VAl$_{5}$ (R-3c), (0001)-plane biaxial strain: -1%
functional: GGA-PBE
strain perpendicular to the (0001) plane: 0.460 %

EuGa$_{2}$Al$_{2}$ (I4/mmm)
functional: GGA-PBE
ΔH$_{f}$: -0.43 eV/atom

GeSi$_{3}$ (P3m1)
functional: DFT-LDA
remark: doubtful: it includes the strain energy of another functional's geometry
ΔH$_{f}$: 0.03 eV/atom

hcp metallic silver, (11-20)-plane biaxial strain: +1.5%
functional: r²SCAN
density of electronic states g(E) within roughly 0.2 eV on either side of the Fermi level: 0.275 states/eV per atom
Fermi velocity averaged over the Fermi surface: 13.98 10⁵ m/s

pyrochlore lutetium hafnate (Fd-3m)
functional: GGA-PBEsol
arithmetic mean of the Voigt and Reuss shear moduli: 97.71 GPa
E$_{VRH}$: 248.7 GPa
single-crystal elastic constant C11: 331.6 GPa
single-crystal elastic constant C12: 107.7 GPa
single-crystal elastic constant C44: 89.23 GPa

Hf$_{2}$ZrTiO$_{8}$ (P-42m), (001)-plane biaxial strain: +0.75%
functional: GGA-PBEsol
strain perpendicular to the (001) plane: -0.531 %

Cs$_{4}$Fe$_{3}$HgF$_{12}$ (R-3m)
functional: PBE+U
lattice parameter a: 6.627 angstrom
c-axis lattice parameter: 31.95 angstrom

NaZnAs (P4/nmm), (001)-plane biaxial strain: +2.25%
functional: GGA-PBE
lowest zone-center optical phonon frequency (negative if imaginary): 38.51 cm⁻¹

TaNbN$_{2}$ (P-6), (0001)-plane biaxial strain: -1.6%
functional: GGA-PBEsol
lattice parameter a: 5.107 angstrom
c-axis lattice parameter: 5.838 angstrom
ρ$_{calc}$: 11.40 g/cm3
⟨d$_{NN}$⟩: 2.056 angstrom
shortest Ta nearest-neighbour distance: 2.012 angstrom
d$_{max}$ from Ta to its first coordination shell: 2.138 angstrom

LiPdGa$_{2}$ (P4/mmm), P4/mmm configuration, 67% heteroatomic pairs
functional: AM05
theoretical energy gap: 0.00 eV

zinc silicon nitride (P3m1), under 5 GPa
functional: DFT-LDA
enthalpy relative to the R3m phase: 6.35 meV per atom

Sr2Mg3As2O2 (I4/mmm)
functional: GGA-PBEsol
lowest zone-center optical phonon frequency (negative if imaginary): 83.47 cm⁻¹

HfNi$_{2}$Si$_{2}$ (I4/mmm), (001)-plane biaxial strain: -1%
functional: GGA-PBE
theoretical energy gap: 0.00 eV

RhCo (R-3m)
functional: GGA-PBEsol
density of electronic states g(E) within roughly 0.2 eV on either side of the Fermi level: 1.420 states/eV per atom
Fermi velocity averaged over the Fermi surface: 3.491 10⁵ m/s
spin polarization around the Fermi energy: -36.43 %
maximum site-projected spin moment: 1.980 μ_B

GaAlBi$_{2}$ (P-4m2), in the GaAlSb$_{2}$ lattice
functional: GGA-PBE
lowest zone-center optical phonon frequency (negative if imaginary): 17.37 cm⁻¹

ScAl$_{3}$N$_{4}$ (Cm)
functional: r²SCAN
mean atomic volume: 11.3 A^3/atom

In$_{4}$P$_{2}$AsSb (R3m)
functional: GGA-PBEsol
lattice parameter a: 4.303 angstrom
c-axis lattice parameter: 42.33 angstrom
ρ$_{calc}$: 5.270 g/cm3
⟨d$_{NN}$⟩: 2.594 angstrom

Sb$_{2}$STe$_{2}$, 2D sheet, +0.75% equibiaxial in-plane strain
functional: r²SCAN+D3(BJ)
remark: doubtful
ionization potential: 5.00 eV

Pd$_{4}$GeSi (C2/m)
functional: GGA-PBE
theoretical energy gap: 0.00 eV

NbFeSb (F-43m), +2.25% shear strain between [001] and [110]
functional: r²SCAN
remark: without LO-TO splitting
top zone-centre optical mode: 271 cm⁻¹

Li2NbBiO6 (R3), -1% biaxial strain in the (0001) plane
functional: GGA-PBEsol
lattice parameter a: 5.292 angstrom
c-axis lattice parameter: 14.35 angstrom
ρ$_{calc}$: 5.895 g/cm3
⟨d$_{NN}$⟩: 2.007 angstrom
shortest Bi nearest-neighbour distance: 2.062 angstrom
d$_{max}$ from Bi to its first coordination shell: 2.198 angstrom

In2PbHfO4 (P-3m1)
functional: r²SCAN
remark: doubtful: it relaxed to a cell whose proportions differ from the given one's by over 8%
mean atomic volume: 19.1 A^3/atom

TaS2, sheet, +1.6% biaxial strain in its plane
functional: PET-MAD-S 1.6 (machine-learned potential)
strain energy: 3.873 meV per atom
average in-plane stress σ$_{2D}$ (+ tensile, − compressive): 1.191 N/m

YF3 (P-3m1), at 12 GPa
functional: HSE06@PBE
theoretical energy gap: 10.22 eV

Tl$_{3}$CoMnO$_{8}$ (P2$_{1}$/m)
functional: PBE+U
mean atomic volume: 16.8 A^3/atom

MgZn3O4 (Imm2)
functional: GGA-PBEsol
mean atomic volume: 11.3 A^3/atom

CrB-type yttrium monosilicide, (100)-plane biaxial strain: -1.2%
functional: DFT-LDA
density of electronic states g(E) within roughly 0.2 eV on either side of the Fermi level: 0.528 states/eV per atom
Fermi velocity averaged over the Fermi surface: 4.333 10⁵ m/s

Cs$_{3}$K$_{3}$O$_{2}$Br$_{2}$ (Fmmm)
functional: GGA-PBE
ρ$_{calc}$: 3.338 g/cm3
⟨d$_{NN}$⟩: 2.983 angstrom
lattice parameter a: 10.54 angstrom
length of lattice vector b: 11.25 angstrom
c-axis lattice parameter: 11.87 angstrom
average distance from the K site to its 2 nearest neighbors: 2.653 angstrom

Sn$_{2}$GePb$_{5}$ (Pmm2), (001)-plane biaxial strain: +3%
functional: MACE-MPA-0 (machine-learned potential)
strain energy: 4.753 meV per atom
mean in-plane normal stress in the tension-positive convention: 0.660 GPa

WAs$_{2}$O$_{7}$ (P2$_{1}$/c), (010)-plane biaxial strain: +2.4%
functional: r²SCAN
theoretical direct band gap: 3.146 eV

LaCrTeO$_{6}$ (P-31c), uniaxially strained by +2.25% along [11-20]
functional: r²SCAN
c-axis lattice parameter: 10.33 angstrom
ρ$_{calc}$: 5.684 g/cm3
⟨d$_{NN}$⟩: 1.995 angstrom
shortest La nearest-neighbour distance: 2.448 angstrom
d$_{max}$ from La to its first coordination shell: 2.457 angstrom
mean transverse strain ε$_{trans}$: -0.823 %

hafnium(IV) telluride (P-3m1)
functional: rev-vdW-DF2
mean atomic volume: 31.1 A^3/atom